We ran LAK on r2SCAN geometries on Be-doped AlAs (F-43m, 6.25% of Al sites substituted, 1.4×10²¹ cm⁻³) (periodic array of neutral dopants, at the undoped r2SCAN lattice, no spin-orbit coupling) (remark: the same calculation in HSE06 missed its lab check) and found that its hole effective mass from the plasma frequency is 0.587 m0 and its Drude plasma frequency is 1.79 eV. We ran DFT (r2SCAN) on Y incorporated on the Rh sublattice in AlRh (space group Pm-3m, cubic) (remark: not checked against measurements; may not be converged with the cell's size) and found that its solution energy of Y relative to bulk Y and bulk Rh is 4.16 eV.